Simulation summary

r²SCAN+U predicts that NiVO(AsO4) [C2/c] has a density of 4.70 g/cm³ and an energy above competing phases of 46 meV/atom.
r²SCAN predicts that TmIrH2 [P4/mmm] has a volume of 10.9 Å³ per atom.